Simulation summary

With G0W0 from r2SCAN (with r2SCAN's spin-orbit coupling added), we obtain for wurtsalt ZnZrN2 [No. 156] a smallest vertical gap minus band gap by single-shot GW including spin-orbit effects of 0.71 eV.
With G0W0 from r2SCAN (with r2SCAN's spin-orbit coupling added), we obtain for ordered ZnSe0.8S0.2 [No. 160] a smallest vertical gap minus band gap by single-shot GW including spin-orbit effects of 0.00 eV.